Computed values

Crystal, Space group, Case, expt., Functional, Remark, Calculated band gap [eV]
Zn0.5Mg0.5Al2O4, Fd-3m, random alloy, -, DFT-HSE06, -, 6.5
Mo0.943W0.057Se2, R3m, randomly substituted solid solution, -, DFT-HSE06, -, 1.4
Ca2LaIr, Cmcm, -, -, r2SCAN+rVV10, -, 0.0
Cd0.875Sn0.125S, P63mc, random alloy, -, DFT-HSE06, "The cell didn't keep the structure that is given, since its atoms moved up to 1.8 Å from their sites, so its values are those of a distorted form", 1.5
YTi2O5, Pmmn, -, -, r2SCAN+U, -, 0.0
SrCuTe0.233S0.767F, P4/nmm, randomly substituted solid solution, -, DFT-HSE06, -, 2.7
beta-lead monoxide, -, -, "band gap = 2.7 eV (β-PbO massicot, orthorhombic)", r2SCAN+rVV10, -, 2.4
In0.75Bi0.25N, P63mc, random alloy, -, DFT-HSE06, "The cell didn't keep the structure that is given, since its atoms moved up to 1.4 Å from their sites, so its values are those of a distorted form", 1.1